r²SCAN+rVV10 gives beryllium telluride (R-3m, rhombohedral) (calculated at 600 K) a median velocity of phonons carrying heat along the worst-conducting direction of 1.2 km/s and a median lifetime of heat-carrying phonons along the direction of lowest thermal conductivity of 34 ps. r²SCAN+U predicts that GaAlVF6 (P312, trigonal) (calculated at 300 K) has a median group velocity v_g of the heat carriers in the direction of maximum thermal conductivity of 1.5 km/s and a median lifetime of phonons carrying heat along the best-conducting direction of 1.2 ps.